Computed values

| Compound | Symmetry | Case | Functional | Remark | Result |
|---|---|---|---|---|---|
| amorphous In-Zn oxide (In:Zn = 1:5) | - | O atom (bonded to 1 In and 3 Zn; 3.17 Å from the defect) at interstitial H (charge -1; as H on metal; nearest metals Zn at 1.7 Å, Zn at 1.7 Å, In at 2.7 Å, In at 3.0 Å and Zn at 3.0 Å) | HSE06 on r²SCAN geometries | such values missed their lab check; a learned potential made the glass; usually not the lowest form at this charge | NQCC C_Q for ¹⁷O -0.50 MHz |
| the reaction CHCC(C)CC* → CCCC* + CHC* on Ru(10-11) | - | - | rev-vdW-DF2 | not checked against measurements | energy of reaction with all species adsorbed separately -0.32 eV |
| the Σ51 (117)[1-10] symmetric tilt grain boundary in bcc W | - | - | r2SCAN meta-GGA | this method missed its lab check | specific grain boundary energy 2.702 J/m^2; boundary excess volume V$_{xs}$ per unit area 0.32 angstrom |
| amorphous Si$_{3}$N$_{4}$ with 4.3×10¹⁴ cm⁻² NH$_{2}$ and 4.3×10¹⁴ cm⁻² NH | - | reaction [C5H9O2]* + HfCl4 → Cl* + [C5H9O2]HfCl3 at a full inhibitor layer of pivalic acid (bound by tBuCOOH + NH2* → C5H9O2* + NH3; 3.4 per nm²), supercell area of 1.16 nm² | HSE06-D3(BJ)//r²SCAN+rVV10 | not checked against measurements; from a constrained structure, not a true saddle; its edge-sharing tetrahedra may be unusually reactive; one patch of a glass that a learned potential made; the slab has a lower form | TS energy relative to separated reactants 3.35 eV; activation barrier from the adsorbed state 3.80 eV |
| an extra Ru atom in hydrogenated amorphous silicon carbonitride (SiCN:H) with 39% H | - | charge 0, mean over cells' lowest sites | r2SCAN meta-GGA | the glass is a bond-switching model | q$_{Bader}$(Ru) -0.34 e; net spin moment 0 μB |
| monoclinic HfO2 | P21/c | Si on Hf's site next to interstitial H, charge 0, spin 1/2, about C1 symmetry, nucleus: O with 1 Si at 1.67 Å and 2 Hf at 2.13 to 2.18 Å, 1.67 Å from the atom with the most spin | HSE06 hybrid DFT | this charge is never the stable one | net p-electron spin within the atom's projector augmented-wave sphere 0.060 electrons |
| H-terminated Si(100)-(2×1) with one H per dimer atom | - | reaction Si-H* + Si(nPr)Cl3 → Si-Si(nPr)Cl2* + HCl (ligand exchange on a hydrogen-ended surface), surface supercell of 1.18 nm² | transition-state theory on HSE06-D3(BJ)//r²SCAN+rVV10 | not checked against measurements; another reaction may be faster | log10 of the rate constant in s⁻¹ from the adsorbed state at 300 °C -3.1; log10 of the rate constant in s⁻¹ from the adsorbed state at 400 °C -0.8 |
| In-Ga-Zn oxide (amorphous, 5:1:6 metal atomic ratio) | - | In atom (bonded to 5 O and 1 H; to 6 O without the defect; 1.93 Å from the defect) at an O vacancy holding one H (charge +1; as H on metal; the missing O was bonded to 1 In and 3 Zn; nearest metals Zn at 1.8 Å, In at 2.1 Å, Zn at 2.4 Å, Zn at 2.4 Å and In at 3.6 Å) | HSE06 on r²SCAN geometries | such values missed their lab check, which had only other elements; a learned potential made the glass | nuclear quadrupole interaction constant C_Q(¹¹⁵In) 82 MHz |
| scandium trialuminide | Pm$\bar{3}$m, No. 221 | sodium impurity atoms dissolved, rich limits from the elemental reference phases or the onset of spontaneous vacancy formation, neglecting secondary compound phases | RPBE on r²SCAN geometries | the same calculation in r2SCAN missed its lab check | equilibrium activation energy Q for diffusion via Al vacancies in the Al-rich limit, measured from its lowest-energy site 3.25 eV; Q (V_Al mechanism, equilibrium, Sc-rich, from the most stable site) 1.70 eV |
| additional H atom in a-TiSi | - | average over simulation cells, lowest-energy site half occupied, in equilibrium with H$_{2}$ treated as an ideal gas | RPBE on rescaled r²SCAN geometries | not checked against measurements; a learned potential made the glass | decadic logarithm of the 25 °C gas pressure in bars -2.0; decadic logarithm of the 100 °C gas pressure in bars -0.2; decadic logarithm of the 400 °C gas pressure in bars 3.1 |
| 4H-SiC(0001) with a single hydrogen atom chemisorbed on each first-layer Si atom | - | etch step (*C)SiH3 + H(g) → *CH + SiH3(g) (H• breaking the last Si-C back bond, from the C side; once the site has reacted with 2 H2), in-plane cell area of 0.98 nm² | r²SCAN+rVV10 | not checked against measurements; may include the relief of strain in an etched pit; on the hexagonally stacked one of this polytype's two terraces | energy of the separated products relative to the separated reactants -2.05 eV |
| Hf$_{0.5}$Zr$_{0.5}$O$_{2}$ + 12.5 at.% Sc + 12.5 at.% Nb (cation basis), orthorhombic Pbca, antipolar | - | σ = 0, single SQS configuration, Hf$_{12}$Zr$_{12}$Sc$_{4}$Nb$_{4}$O$_{64}$ | DFT-LDA | not checked against measurements | theoretical band gap (counting any defect levels) 3.1 eV |
| In-Ga-Zn oxide (amorphous, 2:1:2 metal atomic ratio) | - | O atom (bonded to 1 Ga and 3 Zn; 3.31 Å from the defect) at an O vacancy holding one H (charge +1; as H on metal; the missing O was bonded to 2 In and 2 Zn; nearest metals Zn at 1.8 Å, Zn at 1.9 Å, In at 2.2 Å, In at 2.6 Å and Ga at 3.4 Å) | r2SCAN meta-GGA | not checked against measurements; a learned potential made the glass; without the cell's charged background, about 0.2 eV higher per unit of positive charge; with the core hole its sign may differ | initial-state O 1s core-level binding energy shift relative to the O average in the defect-free film -0.13 eV; change in the atom's initial-state O 1s binding energy on introducing the defect 0.03 eV |
| Cu$_{2}$O(100) with a bridging OH density of 5.6 nm⁻², as a model of the native oxide on Cu | - | tetrakis(dimethylamido)molybdenum adsorbed, supercell area of 1.43 nm² | r²SCAN+rVV10 | - | Δμ$_{z}$ of the cell on adsorption, with z along the outward normal and positive meaning positive end outward 0.38 e Å; zero-point energy (ZPE) contribution to the adsorption energy 0.01 eV; ΔS$_{ads}$^harm at 250 °C, 1 bar -195 J/(mol K) |
| aqueous-phase scission of the silicon–oxygen bond in Si(OH)$_{3}$-OSi(OH)$_{3}$ (a molecular model for SiO$_{2}$) by H$_{2}$O$_{2}$ (whose oxygen–oxygen bond stays intact) | - | explicit solvation by 3 further H2O, 1 mol dm⁻³ etchant, by an associative mechanism | PBE0-D3(BJ)/SMD//B3LYP-D4 | this method missed its lab check | Gibbs free energy of activation ΔG‡ at 25 °C for the greatest climb from the reactants or any previously reached minimum 76.8 kJ mol⁻¹; log10 of the pseudo-first-order Eyring rate constant per bond in s⁻¹ at 25 °C and 1 mol/L etchant -0.7 |
| 2H-moly disulfide | - | fluorine-oxygen pair ($\mathrm{F_{S}}$–$\mathrm{O_{S}}$), 2H polytype, at the measured lattice, charge +1, atom: Mo with 1 O at 2.04 Å, 1 F at 2.22 Å and 4 S at 2.38 Å, 2.0 Å from the defect | r²SCAN ΔSCF | such values missed their lab check, which had only other elements | Mo 3d core-level shift (CLS) referenced to the ideal bulk crystal 0.94 eV; initial-state term of ΔE$_{B}$(Mo 3d) (defective minus perfect crystal) 1.02 eV; ΔE$_{B}$(Mo 3d) due to final-state effects (vs. the pristine host) -0.08 eV |
| a-Al$_{2}$O$_{3}$ with a surface OH coverage of 7.2 per nm² | - | reaction O-H* + Mo(NMe2)4 → O-Mo(NMe2)3* + HNMe2 (Mo(NMe2)4 = tetrakis(dimethylamido)molybdenum) at a full inhibitor layer of acetylacetone (enol) (bound by Hacac + OH* → C5H7O2* + H2O; 3.6 per nm²), supercell area of 1.11 nm² | r²SCAN+rVV10 | not checked against measurements; a surface atom is drawn up, over an unknown barrier; an unconfirmed saddle; one patch of a glass that a learned potential made; the slab has a lower form | TS energy relative to separated reactants 2.57 eV; activation barrier from the adsorbed state 3.21 eV; shift of the transition-state energy by the inhibitor, inhibited less uninhibited surface, each at its best site 3.72 eV |
| the gas-phase dissociative ionization e⁻ + SiCl2(PMe3) → SiCl(PMe3) + Cl⁺ + 2 e⁻ | - | - | r²SCAN-D4//ωB97X-D3(BJ) | not checked against measurements | minimum energy thermochemically required for the reaction at 0 K 17.16 eV |
| amorphous In-Ga oxide (In:Ga = 1:1) | - | Ga atom (with a share of the trapped electrons; neighbours O at 1.84, 1.94, 2.04 and 2.12 Å; nearest metal In at 2.76 Å; 1.73 Å from the defect) at an O vacancy (charge 0; the missing O was bonded to 3 In and 1 Ga; nearest metals Ga at 1.7 Å, In at 2.0 Å, In at 2.5 Å, In at 2.7 Å and In at 3.2 Å) | r2SCAN meta-GGA | a learned potential made the glass; it may ionize in a larger cell | number of s electrons gained within the atom's sphere on introducing the defect 0.10 |
| a-In-Ga-O (cation ratio In:Ga = 2:1) | - | Ga atom (neighbours O at 1.83, 1.83, 1.85 and 1.89 Å; nearest metal Ga at 3.06 Å; 2.13 Å from the defect) at an O vacancy (charge +2; the missing O was bonded to 3 In and 1 Ga; nearest metals In at 2.1 Å, Ga at 2.1 Å, In at 2.4 Å, In at 2.7 Å and Ga at 3.1 Å) | r²SCAN ΔSCF | not checked against measurements; a learned potential made the glass; without the cell's charged background, about 0.2 eV higher per unit of positive charge | Ga 2p core-level shift (CLS) from the mean Ga binding energy in the pristine film 0.52 eV |
| gas-phase dissociative attachment (e + SiCl$_{2}$(NiPr$_{2}$) → NiPr$_{2}$⁻ + SiCl$_{2}$) | - | - | r²SCAN-D4//ωB97X-D3(BJ) | not checked against measurements | minimum energy thermochemically required for the reaction at 0 K 1.57 eV |
| gas-phase dissociation AlMe2(OtBu)⁺ → AlMe2 + OtBu⁺ (rearranged) | - | - | ωB97M-V//ωB97X-D3(BJ) | not checked against measurements | dissociation energy at 0 K 2.08 eV |
| one tungsten atom incorporated on the aluminum sublattice of CoAl at 2.1 Å below the Al/Co-terminated (110) face | - | - | rev-vdW-DF2 | - | height of W relative to the top atomic plane of the clean surface -2.02 angstrom; off-site displacement of W 0.10 angstrom; distance between W and the closest Co atom 2.36 angstrom; distance between W and the closest Al atom 2.87 angstrom; q$_{Bader}$(W) 0.37 e; maximum host-atom displacement 0.08 angstrom |
| aluminum substituting for nickel at the Σ7 (321)[$\bar{1}$11] symmetric tilt grain boundary in CsCl-type NiAl | - | on an Ni site 0.6 Å from the boundary plane, one antisite atom per 0.92 nm² | r2SCAN meta-GGA | not checked against measurements | segregation energy from substitutional solution in the NiAl bulk (negative when the solute is bound) -0.29 eV |